Computed values

gaseous SnFI2, name: fluorodiiodotin by PBE0-D3(BJ)//ωB97X-D3(BJ) (remark: not checked against measurements) -> vertical ionization energy 8.80 eV, adiabatic ionization energy 8.21 eV, adiabatic electron affinity 3.85 eV
gaseous NbF3, name: niobium trifluoride by r2SCAN-D4//ωB97X-D3(BJ) (remark: not checked against measurements; a ground state's spin is unsure) -> vertical ionization energy 8.57 eV, adiabatic ionization energy 8.19 eV, vertical electron affinity 0.85 eV, adiabatic electron affinity 0.91 eV, anion vertical detachment energy 0.98 eV
gaseous MoCpBr2, name: dibromo(cyclopentadienyl)molybdenum by ωB97M-V//ωB97X-D3(BJ) (remark: not checked against measurements) -> vertical ionization energy 7.60 eV, adiabatic ionization energy 7.34 eV, vertical electron affinity 1.73 eV, adiabatic electron affinity 1.91 eV, anion vertical detachment energy 2.06 eV
gaseous GeBrI2, name: bromodiiodogermyl radical by r2SCAN-D4//ωB97X-D3(BJ) (remark: not checked against measurements) -> vertical ionization energy 8.47 eV, adiabatic ionization energy 7.83 eV, adiabatic electron affinity 3.66 eV
gaseous MoCl3(NEt2), name: trichloro(diethylamido)molybdenum by B2GP-PLYP-D3(BJ)//ωB97X-D3(BJ) (remark: not checked against measurements; spin-contaminated) -> vertical ionization energy 7.96 eV, adiabatic ionization energy 7.39 eV
gaseous Ti(OEt)3, name: triethoxotitanium by B2GP-PLYP-D3(BJ)//ωB97X-D3(BJ) (remark: not checked against measurements) -> vertical ionization energy 6.48 eV, adiabatic ionization energy 6.24 eV, adiabatic electron affinity 0.01 eV, anion vertical detachment energy 0.14 eV
gaseous AlCl(OH2), name: aquachloroaluminium by ωB97M-V//ωB97X-D3(BJ) (remark: not checked against measurements) -> vertical ionization energy 8.44 eV, adiabatic ionization energy 7.71 eV, adiabatic electron affinity (the anion is in loosely held pieces) 0.07 eV, anion vertical detachment energy (the anion is in loosely held pieces) 0.51 eV
gaseous PI2, name: phosphorus diiodide by PBE0-D3(BJ)//ωB97X-D3(BJ) (remark: not checked against measurements) -> vertical ionization energy 8.19 eV, adiabatic ionization energy 8.16 eV, vertical electron affinity 1.79 eV, adiabatic electron affinity 1.95 eV, anion vertical detachment energy 1.98 eV
gaseous Ir(EtCp)2, name: bis(ethylcyclopentadienyl)iridium by PBE0-D3(BJ)//ωB97X-D3(BJ) (remark: not checked against measurements) -> vertical ionization energy 4.49 eV, adiabatic ionization energy 3.73 eV, adiabatic electron affinity 0.51 eV, anion vertical detachment energy 1.31 eV
gaseous Rh(NMe2)3, name: tris(dimethylamido)rhodium by B2GP-PLYP-D3(BJ)//ωB97X-D3(BJ) (remark: not checked against measurements) -> vertical ionization energy 6.59 eV, adiabatic electron affinity 0.22 eV, anion vertical detachment energy 1.62 eV
gaseous Mo(NtBu)Me2, name: (tert-butylimido)dimethylmolybdenum by PBE0-D3(BJ)//ωB97X-D3(BJ) (remark: not checked against measurements) -> vertical ionization energy 7.62 eV, adiabatic ionization energy 6.26 eV, vertical electron affinity 0.52 eV
gaseous CCl3O, name: trichloromethoxy radical by PBE0-D3(BJ)//ωB97X-D3(BJ) (remark: not checked against measurements) -> vertical ionization energy 11.18 eV, adiabatic ionization energy (the cation is in loosely held pieces) 8.47 eV, vertical electron affinity 3.61 eV, anion vertical detachment energy 5.41 eV
gaseous B(SiH3)3, name: tris(silyl)borane by PBE0-D3(BJ)//ωB97X-D3(BJ) (remark: not checked against measurements) -> vertical ionization energy 9.68 eV, adiabatic ionization energy (the cation is rearranged) 8.49 eV, vertical electron affinity 1.66 eV, adiabatic electron affinity 2.07 eV, anion vertical detachment energy 2.37 eV
gaseous SnMe3(dmp), name: (3-dimethylaminopropyl)trimethyltin by PBE0-D3(BJ)//ωB97X-D3(BJ) (remark: not checked against measurements) -> vertical ionization energy 7.84 eV, adiabatic ionization energy (the cation is rearranged) 7.01 eV
gaseous AlBr3(OMe2), name: tribromo(dimethyl ether)aluminium by PBE0-D3(BJ)//ωB97X-D3(BJ) (remark: not checked against measurements) -> vertical ionization energy 9.54 eV, adiabatic ionization energy 9.17 eV, adiabatic electron affinity (the anion is in loosely held pieces) 0.53 eV, anion vertical detachment energy (the anion is in loosely held pieces) 2.88 eV
gaseous Rh(OMe)2, name: dimethoxorhodium by B2GP-PLYP-D3(BJ)//ωB97X-D3(BJ) (remark: not checked against measurements) -> vertical ionization energy 8.50 eV, adiabatic ionization energy (the cation is rearranged) 6.85 eV, vertical electron affinity 1.04 eV, adiabatic electron affinity (the anion is rearranged) 1.79 eV, anion vertical detachment energy (the anion is rearranged) 2.20 eV
gaseous NCO, name: the neutral radical of the isocyanato ligand by B2GP-PLYP-D3(BJ)//ωB97X-D3(BJ) (remark: not checked against measurements) -> vertical ionization energy 12.10 eV, vertical electron affinity 3.47 eV, anion vertical detachment energy 3.77 eV
gaseous OCH2CF3, name: 2,2,2-trifluoroethoxyl radical by ωB97M-V//ωB97X-D3(BJ) (remark: not checked against measurements) -> vertical ionization energy 11.55 eV, adiabatic ionization energy (the cation is rearranged) 7.79 eV, vertical electron affinity 2.24 eV, anion vertical detachment energy 2.65 eV
gaseous SiCl3(OAc), name: (acetato)trichlorosilane by r2SCAN-D4//ωB97X-D3(BJ) (remark: not checked against measurements) -> vertical ionization energy 10.28 eV, adiabatic ionization energy 9.81 eV, adiabatic electron affinity 0.68 eV, anion vertical detachment energy 2.75 eV
gaseous Al(NH2), name: amidoaluminium by r2SCAN-D4//ωB97X-D3(BJ) (remark: this method's mean absolute error is over its lab check's limit) -> vertical ionization energy 8.27 eV
gaseous CoH, name: cobalt monohydride by PBE0-D3(BJ)//ωB97X-D3(BJ) (remark: not checked against measurements) -> vertical ionization energy 7.95 eV, adiabatic ionization energy 7.96 eV, vertical electron affinity 0.60 eV
gaseous NF2Br, name: bromodifluoroamine by PBE0-D3(BJ)//ωB97X-D3(BJ) -> vertical ionization energy 11.34 eV
gaseous SeH(tBu), name: (tert-butyl)hydridoselenium by ωB97M-V//ωB97X-D3(BJ) -> vertical ionization energy 8.58 eV
gaseous Si(OH)2(OMe)2, name: dihydroxydimethoxysilane by B2GP-PLYP-D3(BJ)//ωB97X-D3(BJ) (remark: not checked against measurements) -> vertical ionization energy 10.66 eV, adiabatic ionization energy 9.89 eV
gaseous AlH2, name: aluminium dihydride by r2SCAN-D4//ωB97X-D3(BJ) (remark: not checked against measurements) -> vertical ionization energy 8.05 eV, vertical electron affinity 0.58 eV, adiabatic electron affinity 0.93 eV, anion vertical detachment energy 1.19 eV
gaseous PEt3, name: triethylphosphine by CCSD(T)//ωB97X-D3(BJ) -> vertical ionization energy 8.33 eV
gaseous BMe(OiPr), name: isopropoxo(methyl)boron by CCSD(T)//ωB97X-D3(BJ) (remark: not checked against measurements) -> vertical ionization energy 7.14 eV, adiabatic ionization energy 5.47 eV, adiabatic electron affinity 0.25 eV, anion vertical detachment energy 0.50 eV
gaseous SiMe2(NMe2), name: (dimethylamido)dimethylsilicon by ωB97M-V//ωB97X-D3(BJ) (remark: not checked against measurements) -> vertical ionization energy 6.34 eV, adiabatic ionization energy 5.31 eV, vertical electron affinity 0.20 eV, adiabatic electron affinity 0.91 eV, anion vertical detachment energy 1.66 eV
gaseous PH(SiH3), name: hydrido(silyl)phosphorus by CCSD(T)//ωB97X-D3(BJ) (remark: not checked against measurements) -> vertical ionization energy 9.39 eV, adiabatic ionization energy (the cation is rearranged) 7.73 eV, vertical electron affinity 1.69 eV, adiabatic electron affinity 1.86 eV, anion vertical detachment energy 2.00 eV
gaseous GaH3(NH3), name: amminetrihydridogallium by ωB97M-V//ωB97X-D3(BJ) (remark: not checked against measurements) -> vertical ionization energy 10.02 eV, adiabatic ionization energy (the cation is in loosely held pieces) 8.55 eV
gaseous Cu(PF3), name: (trifluorophosphine)copper by CCSD(T)//ωB97X-D3(BJ) (remark: not checked against measurements) -> vertical ionization energy 6.55 eV, adiabatic ionization energy 6.38 eV, vertical electron affinity 0.62 eV, adiabatic electron affinity 1.41 eV, anion vertical detachment energy 1.85 eV
gaseous V(NH2)2, name: diamidovanadium by ωB97M-V//ωB97X-D3(BJ) (remark: not checked against measurements) -> vertical ionization energy 7.23 eV, adiabatic ionization energy 6.96 eV